r2SCAN, with independent particles predicts that YZr3N4 (Pm-3m) has a film's extinction coefficient k at 365 nm of 0.56 and a film's refractive index n at 365 nm of 1.82.

r2SCAN, with independent particles gives FeCo5Al4 (P4/mmm) a film's extinction coefficient k at 365 nm of 2.24 and a film's refractive index n at 365 nm of 2.08.

r2SCAN, with independent particles gives ZrCrAs2 (P63mc) a film's extinction coefficient k at 365 nm of 2.42 and a film's refractive index n at 365 nm of 2.89.

r2SCAN with the gap of HSE06, with independent particles gives tetragonal Sr2MgWO6 a film's extinction coefficient k at 365 nm of 0.00 and a film's refractive index n at 365 nm of 2.22.

r2SCAN, with independent particles gives Sc9Ni5Ge8 (Immm) a film's extinction coefficient k at 365 nm of 2.23 and a film's refractive index n at 365 nm of 2.68.

r2SCAN with the gap of HSE06, with independent particles gives ZnRuO4 (P2/c) a film's extinction coefficient k at 365 nm of 1.90 and a film's refractive index n at 365 nm of 2.68.

r2SCAN+rVV10, with independent particles gives BaTi4Se8 (R-3m) a film's extinction coefficient k at 365 nm of 0.91 and a film's refractive index n at 365 nm of 3.03.

r2SCAN, with independent particles predicts that MgHgIn (P-62m) has a film's extinction coefficient k at 365 nm of 3.72 and a film's refractive index n at 365 nm of 0.76.

r2SCAN, with independent particles gives TiSe5 (Cmcm) a film's extinction coefficient k at 365 nm of 1.91 and a film's refractive index n at 365 nm of 3.08.

r2SCAN, with independent particles gives HfSb (Cmcm) a film's extinction coefficient k at 365 nm of 2.32 and a film's refractive index n at 365 nm of 3.09.

r2SCAN+rVV10, with independent particles gives Fe7Al3 (C2/m) a film's extinction coefficient k at 365 nm of 2.52 and a film's refractive index n at 365 nm of 2.08.

r2SCAN+rVV10, with independent particles gives SrRhP (P21/c) a film's extinction coefficient k at 365 nm of 1.75 and a film's refractive index n at 365 nm of 2.02.

r2SCAN, with independent particles predicts that Sr4Zn3Si5 (P-6m2) has a film's extinction coefficient k at 365 nm of 2.17 and a film's refractive index n at 365 nm of 2.49.

r2SCAN+U with the gap of HSE06, with independent particles gives V3O6(AsO4) (P-4m2) a film's extinction coefficient k at 365 nm of 0.05 and a film's refractive index n at 365 nm of 2.52.

r2SCAN, with independent particles predicts that Sc3Sb2As (Immm) has a film's extinction coefficient k at 365 nm of 2.31 and a film's refractive index n at 365 nm of 2.77.

r2SCAN, with independent particles predicts that CuSi (Immm) has a film's extinction coefficient k at 365 nm of 2.40 and a film's refractive index n at 365 nm of 2.22.